{"compound": "PdNiIn2", "space_group": "P4/mmm, No. 123", "method": "HSE", "theoretical band gap [eV]": 0.0}
{"compound": "Ba4SbTe2Cl", "space_group": "I4/mmm", "method": "HSE", "theoretical band gap [eV]": 1.2}